Simulation summary

[PBEsol] trigonal Ga₂PAs (space group P3m1), under biaxial strain of -3% in the (0001) plane (remark: doubtful): static k value = 13.0
[PBEsol] trigonal Zn₂SSe (space group P3m1), under biaxial strain of +2% in the (0001) plane: static k value = 9.9